DFT results

Within HSE06 on r2SCAN+rVV10 geometries, a freestanding (001)-oriented monoclinic HfO2 (P21/c) thin film with a thickness of 6 cation layers (2 O per face in a 26 Å² surface unit cell, each replaced with 2 F) (remark: not checked against measurements; the k-mesh can miss a band edge) is found to have an ionisation potential averaged over the two faces of 10.45 eV, an EA (average of both surfaces) of 4.63 eV and a calculated VBM–CBM gap (counting any surface states) of 5.81 eV.
an unsupported 6-cation-layer (010) slab cleaved from ferroelectric o-Hf0.5Zr0.5O2 (Pca21) ([001] polar axis, layer-by-layer Hf/Zr ordering, adsorbate-free (1×2) cell) was studied in HSE06 on r2SCAN+rVV10 geometries (remark: not checked against measurements; it may have no barrier to the lower form; only metastable; the k-mesh can miss a band edge), where its ionisation potential averaged over the two faces equals 8.11 eV, its EA (average of both surfaces) equals 2.86 eV and its calculated VBM–CBM gap (counting any surface states) equals 5.25 eV.
a freestanding (-101)-oriented monoclinic ZrO2 (P21/c) thin film with a thickness of 8 cation layers (NH groups replacing surface oxygen one for one, 3 per 35 Å² on each face) was studied in r2SCAN+rVV10 (remark: the same calculation in HSE06 missed its lab check; sensitive to the arrangement of H; the k-mesh can miss a band edge), where its depth of the bulk valence band maximum below the average of the two surface vacuum levels equals 5.46 eV.
Within one-shot HSE06 on r2SCAN+rVV10 orbitals and geometries, a free-standing rutile (P42/mnm) TiO2(100) slab with 6 cation layers (2×2 slab model with a 54 Å² cross section, 5 H2O added to each of its two faces) (remark: not checked against measurements; some molecules are loosely bound and turn easily; sensitive to the arrangement of H; the k-mesh can miss a band edge) is found to have an ionisation potential averaged over the two faces of 7.17 eV.